Computed values

We ran LAK on r²SCAN geometries on an O atom (bonded to 3 In at 2.08 to 2.18 Å) in non-crystalline In-Zn oxide of metal composition In:Zn = 2:1 (quenched structure 4, no defects) (remark: such values missed their lab check; a learned potential made the glass) and found that its ¹⁷O quadrupolar coupling constant C_Q is 4.25 MHz.

We ran LAK on r²SCAN geometries on an O atom (bonded to 1 In and 3 Zn; 2.81 Å from the defect) at an O vacancy holding one H (charge -1; as H on metal; the missing O was bonded to 2 In and 2 Zn; nearest metals Zn at 1.9 Å, In at 1.9 Å, Zn at 2.1 Å, In at 2.4 Å and Zn at 2.7 Å) in non-crystalline In-Zn oxide of metal composition In:Zn = 1:3 (remark: such values missed their lab check; a learned potential made the glass; it may ionize in a larger cell; metals trap two of the electrons, and in HSE06 such forms are almost never as stable as charge +1) and found that its ¹⁷O quadrupolar coupling constant C_Q is 2.81 MHz.

We ran r²SCAN on an O atom (bonded to 1 In, 1 Ga and 1 Zn; 3.08 Å from the defect) at an O vacancy (charge +2; the missing O was bonded to 2 In and 1 Ga; nearest metals Ga at 2.3 Å, In at 2.5 Å, Zn at 2.6 Å, In at 2.9 Å and Zn at 3.2 Å) in amorphous InGaZnO4 (cooled at 3 K/ps) (remark: such values missed their lab check; a learned potential made the glass; includes a lasting rearrangement of the glass) and found that its ¹⁷O quadrupolar coupling constant C_Q is 4.15 MHz and its quadrupolar asymmetry is 0.65.

We ran r²SCAN with semicore states on an O atom (bonded to 1 In and 2 Ga at 1.81 to 2.20 Å) in amorphous In-Ga oxide (In:Ga = 3:1) (defect-free, quenched sample 5) (remark: such values missed their lab check; a learned potential made the glass) and found that its ¹⁷O quadrupolar coupling constant C_Q is 5.50 MHz.

When an O atom (bonded to 3 Ga; 3.91 Å from the defect) at an O vacancy (charge +2; the missing O was bonded to 1 Ga and 3 Zn; nearest metals Ga at 2.2 Å, Zn at 2.7 Å, Zn at 2.8 Å, Zn at 2.8 Å and Zn at 3.1 Å) in non-crystalline Ga-Zn oxide of metal composition Ga:Zn = 1:1 is calculated with r²SCAN (remark: such values missed their lab check; a learned potential made the glass; includes a lasting rearrangement of the glass), the ¹⁷O quadrupolar coupling constant C_Q is 5.24 MHz and the quadrupolar asymmetry is 0.09.

When an O atom (neighbours Ga at 1.85 Å (which has 4 O), Ga at 1.88 Å (4 O), Ga at 1.93 Å (4 O); 2.43 Å from the defect) at an O vacancy (charge +2; the missing O was bonded to 3 Ga; nearest metals Ga at 2.0 Å, Ga at 2.1 Å, Ga at 2.7 Å, Ga at 2.7 Å and Zn at 3.2 Å) in non-crystalline Ga-Zn oxide of metal composition Ga:Zn = 5:1 is calculated with r²SCAN (remark: such values missed their lab check; a learned potential made the glass), the ¹⁷O quadrupolar coupling constant C_Q is 6.99 MHz and the quadrupolar asymmetry is 0.44.

When an O atom (bonded to 2 Ga and 1 Zn at 1.81 to 1.99 Å) (the lower in coupling of 2 such) in non-crystalline Ga-Zn oxide of metal composition Ga:Zn = 2:1 (quenched structure 6, no defects) is calculated with LAK on r²SCAN geometries (remark: such values missed their lab check; a learned potential made the glass; the sign means little, as η is near 1), the ¹⁷O quadrupolar coupling constant C_Q is -2.33 MHz.

When an O atom (bonded to 1 In and 3 Zn; 2.90 Å from the defect) at an O vacancy holding one H (charge -1; as H on metal; the missing O was bonded to 3 In and 2 Zn; nearest metals In at 1.8 Å, Zn at 2.1 Å, In at 2.3 Å, In at 2.8 Å and Zn at 2.9 Å) in non-crystalline In-Zn oxide of metal composition In:Zn = 1:2 is calculated with LAK on r²SCAN geometries (remark: such values missed their lab check; a learned potential made the glass; it may ionize in a larger cell; metals trap two of the electrons, and in HSE06 such forms are almost never as stable as charge +1), the ¹⁷O quadrupolar coupling constant C_Q is -3.00 MHz.

We ran r²SCAN with semicore states on an O atom (bonded to 3 Ga at 1.82 to 1.94 Å) in non-crystalline In-Ga oxide of metal composition In:Ga = 1:5 (quenched structure 6, no defects) (remark: such values missed their lab check; a learned potential made the glass) and found that its ¹⁷O quadrupolar coupling constant C_Q is 5.99 MHz.

We ran r²SCAN with semicore states on an O atom (bonded to 3 In at 2.04 to 2.16 Å) in non-crystalline In-Ga oxide of metal composition In:Ga = 1:2 (quenched structure 4, no defects) (remark: such values missed their lab check; a learned potential made the glass) and found that its ¹⁷O quadrupolar coupling constant C_Q is 4.99 MHz.

We ran HSE06 on r²SCAN geometries on an O atom (bonded to 1 In, 1 Ga and 1 Zn; 2.64 Å from the defect) at interstitial H (charge -1; as H on metal; nearest metals Ga at 1.6 Å, Ga at 1.8 Å, Zn at 2.8 Å, Ga at 3.1 Å and In at 3.2 Å) in amorphous In-Ga-Zn-O (In:Ga:Zn = 1:4:1) (remark: such values missed their lab check; a learned potential made the glass; usually not the lowest form at this charge; the sign means little, as η is near 1) and found that its ¹⁷O quadrupolar coupling constant C_Q is 5.32 MHz.

We ran LAK on r²SCAN geometries on an O atom (bonded to 1 In, 1 Ga and 1 Zn at 1.83 to 2.16 Å) in amorphous In-Ga-Zn oxide (In:Ga:Zn = 3:1:1) (defect-free, quenched sample 6) (remark: such values missed their lab check; a learned potential made the glass) and found that its ¹⁷O quadrupolar coupling constant C_Q is 2.83 MHz.

When an O atom (bonded to 2 In and 2 Zn; 3.22 Å from the defect) (the higher in coupling of 2 such) at an O vacancy holding two H (charge 0; as two H on metals; the missing O was bonded to 2 In and 1 Zn; nearest metals Zn at 2.0 Å, In at 2.1 Å, Zn at 2.9 Å, In at 3.1 Å and Zn at 3.4 Å) in amorphous In-Ga-Zn-O (In:Ga:Zn = 2:1:2) is calculated with HSE06 on r²SCAN geometries (remark: such values missed their lab check; a learned potential made the glass; includes a lasting rearrangement of the glass), the ¹⁷O quadrupolar coupling constant C_Q is 3.80 MHz.

We ran r²SCAN with semicore states on an O atom (bonded to 1 In, 1 Ga and 2 Zn at 1.90 to 2.33 Å) in amorphous In-Ga-Zn-O (In:Ga:Zn = 1:3:2) (quenched structure 6, no defects) (remark: such values missed their lab check; a learned potential made the glass) and found that its ¹⁷O quadrupolar coupling constant C_Q is 4.57 MHz.

When an O atom (bonded to 3 In and 1 Ga at 1.89 to 2.54 Å) in amorphous In-Ga-Zn oxide (In:Ga:Zn = 4:1:1) (defect-free, quenched sample 6) is calculated with r²SCAN with semicore states (remark: such values missed their lab check; a learned potential made the glass), the ¹⁷O quadrupolar coupling constant C_Q is -3.16 MHz.

When an O atom (bonded to 4 In; to 3 In without the defect; 3.02 Å from the defect) at interstitial H (charge -1; as a hydroxyl; nearest metals In at 2.6 Å, In at 2.7 Å, In at 2.8 Å, In at 2.8 Å and In at 2.9 Å) in amorphous In₂O₃ is calculated with HSE06 on r²SCAN geometries (remark: such values missed their lab check; a learned potential made the glass; metals trap two of the electrons, and in HSE06 such forms are almost never as stable as charge +1; includes a lasting rearrangement of the glass), the ¹⁷O quadrupolar coupling constant C_Q is 1.32 MHz.